isotropic Eliashberg theory in r²SCAN gives IrMg2H4 [C2/m, no. 12] an isotropic Migdal–Eliashberg critical temperature of 4.1 K. GW (G0W0@r²SCAN) gives CdZnGe2O6 [R-3] (start: r²SCAN) a theoretical band gap of 4.29 eV. r2SCAN meta-GGA predicts that LaMgO4B [P21/c, no. 14] has a ρ_calc of 4.44 g/cm3 and an E_coh of 6.46 eV atom⁻¹. derived from perturbation theory for the dielectric response (r²SCAN) gives β-ZrNI a largest principal refractive index of 2.69 and a max. principal BEC of Zr of 4.87 e.